Calculated properties

Calculations on the VPd3(0001) surface (space group #194) (8.8 Å film) with DFT (PBEsol) yield a net magnetic moment μ of 0.2 Bohr magnetons per atom.

Calculations on FeCoPt6Cu8 (space group #2) with DFT (PBEsol) yield a net magnetic moment μ of 0.3 Bohr magnetons per atom.

Calculations on the Mg5MnPt6(001) surface (space group #71) (6.2 Å film) with HSE06 hybrid DFT yield a net magnetic moment μ of 0.4 Bohr magnetons per atom.

Calculations on Co2Pt3 (space group I4/mmm) with mBEEF yield a net magnetic moment μ of 1.0 Bohr magnetons per atom.